DFT results

Mg2GeSiN4 [Pmn21, #31]
functional: r2SCAN meta-GGA
bulk modulus: 174 GPa

ZnCdAg2 [P4/mmm, #123]
functional: r2SCAN meta-GGA
total magnetic moment per atom: 0.00 μB per atom

Ru3Ge7 [Im-3m, #229], wavelength: 555, thickness: 200
functional: DFT (PBEsol)
minimum plasma frequency over polarization directions: 3.00 eV
Ep,mid/Ep,max of the three principal plasma energies: 1
reflectance (555 nm): 43 %
Q_LSP (−ε′/ε″) at 555 nm: 0.00
L* value: 71.4
a* (redness/greenness): 0.00

ZnLa6Si2 [Ama2, #40], spin-orbit: if heavy
functional: isotropic Eliashberg theory in r2SCAN
Tc from the isotropic Eliashberg equations using r2SCAN with any SOC correction applied: 7.7 K

BaKBAs2O8 [Cc, #9]
functional: r2SCAN meta-GGA
bulk modulus: 56 GPa

Ti3Gd2Na2O10 [I4/mmm, #139]
functional: r2SCAN meta-GGA
density: 5.40 g cm⁻³
decomposition energy ΔEd (compound minus competing phases): 77 meV atom⁻¹
cohesive energy: 6.31 eV atom⁻¹

Nb2AgSe4 [P3m1, #156]
functional: r2SCAN+rVV10
density: 6.79 g cm⁻³
decomposition energy ΔEd (compound minus competing phases): 38 meV atom⁻¹
cohesive energy: 4.76 eV atom⁻¹
total DOS at the Fermi energy: 0.50 per eV per atom

IrAl2O6 [P42/mnm, #136]
functional: HSE06 hybrid DFT
calculated minimum direct band gap: 1.12 eV

CaLaGe3 [Cmcm]
functional: r2SCAN meta-GGA
calculated band gap Eg: 0.00 eV

RhZr2Y2 [I4/mmm, #139]
functional: r2SCAN meta-GGA
square root of the Fermi-surface average of v_F²: 3.06 10⁵ m/s
ωp (E ∥ a): 3.59 eV
plasma frequency ωp along b: 3.59 eV
plasma energy along the c direction: 3.24 eV

(211)-oriented Al3Zr3N surface [Fd-3m, #227]
functional: r2SCAN meta-GGA
E_surf: 1.82 J/m^2

CaZnBi2 [P4/nmm]
functional: r2SCAN, for the best-conducting or the mean polarisation
remark: above a zero of ε1 at 1.60 eV that is too damped to count
lowest plasmon resonance energy (max-conductivity or avg. polarization): 12.68 eV

BiMg2O2(AsO4) [Cmcm]
functional: HSE06 hybrid DFT
calculated band gap Eg: 4.86 eV

niobium oxyphosphate [P4/nmm, #129]
functional: HSE06 hybrid DFT
calculated minimum direct band gap: 5.28 eV
calculated Eg (with SOC): 4.99 eV
density: 3.95 g cm⁻³
decomposition energy ΔEd (compound minus competing phases): 22 meV atom⁻¹

ZnTbPO [P4/nmm, #129]
functional: a model fitted to full electron-phonon transport (PBEsol, on bands fitted to HSE06's)
n-type PF_max: 4.5 μW/(cm K²)

BiSc2Se [R-3m, #166]
functional: phonons alone in r2SCAN, at 300 K
mean free path of conduction electrons at 300 K with the r2SCAN meta-GGA: 4.2 nm

(701)-oriented Au2Mg4Ca surface [P42/mnm, #136]
functional: r2SCAN meta-GGA
E_surf: 0.87 J/m^2

Zn2Ni2Ge [P-3m1, #164]
functional: r2SCAN meta-GGA
density: 7.92 g cm⁻³
decomposition energy ΔEd (compound minus competing phases): 17 meV atom⁻¹
cohesive energy: 3.45 eV atom⁻¹
total DOS at the Fermi energy: 0.41 per eV per atom

AlGaAsP [R3m, #160]
functional: phonons at Γ and the response to a field (r2SCAN+rVV10)
εs (AMSET input): 11.0
ħω_po: 47 meV

Pb2TeSe [R-3m, #166]
functional: phonons at Γ and the response to a field (r2SCAN+rVV10)
εs (AMSET input): 243.9
ħω_po: 17 meV

spinel FeYb2S4
functional: time-dependent r2SCAN
TDDFT principal electron energy-loss peak position: 18.8 eV

perovskite CaZrS3 [Pnma]
functional: HSE06 hybrid DFT
calculated minimum direct band gap: 2.03 eV

MgPtF6 [R-3]
functional: r2SCAN meta-GGA
clamped-ion permittivity ε∞ computed with the r2SCAN functional: 2.56

PtSiSb [Pbca], (010) surface
functional: r2SCAN meta-GGA
E_surf: 1.30 J/m^2

HgZnTe2 [P-4m2]
functional: AMSET without the carriers' screening of phonons (r2SCAN's bands fitted to HSE06's, with spin-orbit coupling)
AMSET-calculated electron mobility μe at 600 K: 388 cm2/V·s
AMSET thermopower at n = 10¹⁹ cm⁻³ and T = 600 K: -95 μV/K
second-best-axis μn at 600 K computed with AMSET: 415 cm2/V·s
polar optical phonon scattering rate of electrons in the pure crystal at 600 K: 55.0 per ps
relative contribution of polar optical phonons to electron scattering in the pure crystal at 600 K: 96 %
AMSET n-type PF_best/PF_worst at 600 K and the optimal doping for the best axis: 1.2

AlTb3S6 [Cmc21, #36]
functional: r2SCAN+rVV10
mean atomic volume: 22.7 Å^3/atom

Au7Cu3 [P4/mmm, #123]
functional: r2SCAN meta-GGA
bulk modulus: 154 GPa

Ti3Mg2O8 [P63mc, #186]
functional: r2SCAN+U
G: 71 GPa
Young's modulus of elasticity: 184 GPa

VCu [P4/nmm]
functional: r2SCAN, from the optical spectrum
Drude plasma frequency: 3.55 eV

CaMg2F6 [P42/mnm]
functional: GW (G0W0@r2SCAN)
calculated band gap Eg: 11.99 eV

Ti2AlB2 [Cmmm]
functional: r2SCAN meta-GGA
mean atomic volume: 11.3 Å^3/atom

Ti2MoB6 [P6/mmm], spin-orbit: if heavy
functional: r2SCAN meta-GGA
r2SCAN square-wire resistivity ρ (w = 8 nm, T = 300 K, any SOC correction included): 22.2 uOhm cm